DFT results

Compound & Space group & Case & Functional & Remark & Result \\
\hline
CrSn$_{2}$ & - & (0001)-oriented slab, about 7 Å thick, with Mo for the outermost Cr & DFT-PBEsol & - & density of electronic states g(E) within roughly 0.2 eV on either side of the Fermi level 0.848 states/eV per atom; maximum local spin moment 2.976 μ_B \\
Cu2GeSe4 & I-42m & (101) surface, 4.8 Å film & DFT (LDA) & - & density of electronic states g(E) within roughly 0.2 eV on either side of the Fermi level 0.892 states/eV per atom \\
HfTi3N2 & Amm2 & (010) surface, 10.4 Å film & DFT-PBEsol & - & density of electronic states g(E) within roughly 0.2 eV on either side of the Fermi level 0.761 states/eV per atom \\
permingeatite (Cu$_{3}$SbSe$_{4}$) & - & (100) surface, 8.6 Å film & DFT (r2SCAN) & - & density of electronic states g(E) within roughly 0.2 eV on either side of the Fermi level 0.671 states/eV per atom \\
orthorhombic Co$_{3}$B(100) surface & Pnma, no. 62 & 7.6 Å film & optB86b-vdW & - & density of electronic states g(E) within roughly 0.2 eV on either side of the Fermi level 1.020 states/eV per atom; DOS spin polarization near E$_{F}$ -61.21 %; maximum local spin moment 1.577 μ_B \\
orthorhombic CoPtAl$_{2}$(010) surface & Pmc2$_{1}$, no. 26 & 10.3 Å film & DFT-PBEsol & - & density of electronic states g(E) within roughly 0.2 eV on either side of the Fermi level 0.760 states/eV per atom \\
Ti2GaAl & Pmmm & (110) surface, 4.6 Å film & PBEsol+SOC & - & density of electronic states g(E) within roughly 0.2 eV on either side of the Fermi level 1.583 states/eV per atom \\
HfZrC2 & Pmmn & - & DFT-PBE & - & density of electronic states g(E) within roughly 0.2 eV on either side of the Fermi level 0.141 states/eV per atom \\
TiMoN & I41md & (110) surface, 4.4 Å film & optB88-vdW & - & density of electronic states g(E) within roughly 0.2 eV on either side of the Fermi level 0.975 states/eV per atom \\
rhombohedral ordered In$_{0.5}$Ga$_{0.5}$P(11$\bar{2}$0) surface & R$\bar{3}$m, no. 166 & 7.5 Å film & DFT-PBEsol & - & density of electronic states g(E) within roughly 0.2 eV on either side of the Fermi level 0.333 states/eV per atom \\
tetragonal VNbO$_{4}$(100) surface & P$\bar{4}$2$_{1}$m, no. 113 & 9.4 Å film & DFT (LDA) & - & density of electronic states g(E) within roughly 0.2 eV on either side of the Fermi level 0.486 states/eV per atom; DOS spin polarization near E$_{F}$ 70.01 %; maximum local spin moment 1.739 μ_B \\
vulcanite (CuTe) & - & atomically thin sheet, 3 layers & DFT (LDA) & - & density of electronic states g(E) within roughly 0.2 eV on either side of the Fermi level 0.349 states/eV per atom \\
HgLiTe & Pnma & (100) surface, 15.7 Å film & DFT-PBEsol & doubtful: the cells may differ in a second way, such as a distortion that only some of them made, so their differences needn't come from the stated change & density of electronic states g(E) within roughly 0.2 eV on either side of the Fermi level 0.245 states/eV per atom \\
rhombohedral Bi & R-3m & (11-20) surface, 13.7 Å film & optB88-vdW & - & density of electronic states g(E) within roughly 0.2 eV on either side of the Fermi level 0.258 states/eV per atom \\
VB$_{2}$ & - & (11$\bar{2}$0)-oriented slab, about 8 Å thick, with Ta for the outermost V & DFT-PBE & - & density of electronic states g(E) within roughly 0.2 eV on either side of the Fermi level 0.258 states/eV per atom \\
trigonal PdNi$_{2}$(10$\bar{1}$0) surface & P$\bar{3}$m1, no. 164 & 9.1 Å film & DFT (r2SCAN) & - & density of electronic states g(E) within roughly 0.2 eV on either side of the Fermi level 0.973 states/eV per atom; DOS spin polarization near E$_{F}$ -65.27 %; maximum local spin moment 0.931 μ_B \\
LiCd & - & (111)-oriented slab, about 8 Å thick, with Zn for the outermost Cd & DFT-PBEsol & - & density of electronic states g(E) within roughly 0.2 eV on either side of the Fermi level 0.476 states/eV per atom \\
4H-Ag & - & - & DFT-PBE & - & density of electronic states g(E) within roughly 0.2 eV on either side of the Fermi level 0.272 states/eV per atom; mean Fermi velocity ⟨v$_{F}$⟩ 13.58 10⁵ m/s \\
NiAs-type SnCu & P63/mmc & (10-10) surface, 14.1 Å film & WC & - & density of electronic states g(E) within roughly 0.2 eV on either side of the Fermi level 0.412 states/eV per atom \\
Lu2Pd2Pb & P4/mbm & (100) surface, 3.8 Å film & DFT (r2SCAN) & - & density of electronic states g(E) within roughly 0.2 eV on either side of the Fermi level 0.601 states/eV per atom \\
orthorhombic CoNiGe$_{2}$(010) surface & Pmc2$_{1}$, no. 26 & 6.0 Å film & DFT-PBE & - & density of electronic states g(E) within roughly 0.2 eV on either side of the Fermi level 0.479 states/eV per atom \\
LaCu2Sn2 & P4/nmm & (100) surface, 6.8 Å film & DFT-PBE & doubtful & density of electronic states g(E) within roughly 0.2 eV on either side of the Fermi level 0.549 states/eV per atom \\
rhombohedral PtTe(10$\bar{1}$1) surface & R$\bar{3}$m, no. 166 & 6.8 Å film & DFT-PBEsol & - & density of electronic states g(E) within roughly 0.2 eV on either side of the Fermi level 0.452 states/eV per atom \\
orthorhombic NbPS & Immm, no. 71 & - & r²SCAN+rVV10 & - & density of electronic states g(E) within roughly 0.2 eV on either side of the Fermi level 0.591 states/eV per atom \\